According to r2SCAN, Ca3Ag2Al7 (R-3m) has a mean Bader effective charge QB of Ca of 1.31 e, a mean Bader effective charge QB of Ag of -1.42 e and a mean Bader effective charge QB of Al of -0.16 e.
At the HSE06 level, K4Ho3BiTe8 (R-3m) (remark: 4f levels left out) shows a calculated band gap including spin-orbit coupling of 1.73 eV.